Simulation summary

- ZrS2 monolayer capped by PtSSe (Se-Pt-S from the bottom), with the cap layer shifted 1/6 of the long in-plane cell diagonal from AbC CaB stacking, AbC AbC at 1/3, sites lettered bottom first, anions capitalized, common strained lattice: r2SCAN+rVV10 (remark: not checked against measurements) relative energy with respect to AbC AbC stacking 53.51 meV per unit cell, vertical separation between the closest atomic planes of neighboring layers 3.417 angstrom, potential step (top vacuum minus bottom vacuum) -607.8 mV
- SnSSe (S-Sn-Se from the bottom) on SnSe2 bilayer midway between AbC AbC and AbC BcA stacking, bottom-up stacking notation, uppercase anions, strained into a commensurate 1×1 cell: rev-vdW-DF2 (remark: not checked against measurements; sensitive to the choice of valence shells) relative energy with respect to AbC AbC stacking 35.65 meV per unit cell, vertical separation between the closest atomic planes of neighboring layers 3.088 angstrom
- a bilayer of BiTeI (Te-Bi-I from the bottom) in AbC BcA stacking, sites lettered from the bottom, anions in capitals: rev-vdW-DF2 (remark: not checked against measurements; sensitive to the choice of valence shells) relative energy with respect to AbC AbC stacking 11.12 meV per unit cell, vertical separation between the closest atomic planes of neighboring layers 3.262 angstrom
- parallel bilayer of CdI2 midway between AbC AbC and AbC BcA stacking, anion positions in capital letters, lowest atomic plane first: LDA (remark: not checked against measurements) relative energy with respect to AbC AbC stacking 19.65 meV per unit cell, vertical separation between the closest atomic planes of neighboring layers 3.444 angstrom
- parallel bilayer of MgBr2 midway between AbC AbC and AbC BcA stacking, anion positions in capital letters, lowest atomic plane first: HSE06-D3(BJ) on r2SCAN+rVV10 geometries (remark: not checked against measurements; sensitive to the layer spacing, which this method didn't relax) relative energy with respect to AbC AbC stacking 14.82 meV per unit cell
- parallel bilayer of CdI2-type PbCl2 with its upper layer shifted 5/12 of the cell's long diagonal from AbC CaB stacking, bottom-up stacking notation with anions in capitals, the AbC AbC registry lies at 1/3: r2SCAN+rVV10 (remark: not checked against measurements) relative energy with respect to AbC AbC stacking 11.14 meV per unit cell, vertical separation between the closest atomic planes of neighboring layers 2.863 angstrom
- CdCl2 stacked on HfSe2 in parallel orientation, AbC CaB registry, bottom-up stacking notation, uppercase anions, strained into a commensurate 1×1 cell: HSE06-D3(BJ) on r2SCAN+rVV10 geometries (remark: not checked against measurements; sensitive to the layer spacing, which this method didn't relax) relative energy with respect to AbC AbC stacking 92.24 meV per unit cell
- a bilayer of SnSSe (S-Sn-Se from the bottom) on ZrS2 midway between AbC AbC and AbC BcA stacking, sites lettered from the bottom, anions in capitals, strained to a common lattice: LDA (remark: not checked against measurements) relative energy with respect to AbC AbC stacking 28.82 meV per unit cell, vertical separation between the closest atomic planes of neighboring layers 2.919 angstrom, potential step (top vacuum minus bottom vacuum) 274.0 mV
- a parallel bilayer of MgCl2 on PtS2 midway between AbC AbC and AbC BcA stacking, sites lettered from the bottom, anions in capitals, strained to a common lattice: LDA (remark: not checked against measurements) relative energy with respect to AbC AbC stacking 12.33 meV per unit cell, vertical separation between the closest atomic planes of neighboring layers 3.084 angstrom, potential step (top vacuum minus bottom vacuum) 178.7 mV
- PtSSe (S-Pt-Se from the bottom) on HfS2 bilayer in AbC BcA stacking, bottom-up stacking notation, uppercase anions, strained into a commensurate 1×1 cell: r2SCAN+rVV10 (remark: not checked against measurements) relative energy with respect to AbC AbC stacking 19.08 meV per unit cell, vertical separation between the closest atomic planes of neighboring layers 3.079 angstrom, potential step (top vacuum minus bottom vacuum) 690.7 mV, interlayer shear mode (SM) frequency for rigid layers 12.8 cm-1, interlayer breathing frequency ωLB in the rigid-layer model 28.7 cm-1, electron transfer from the bottom layer to the top layer 1.44 ×10¹² cm⁻²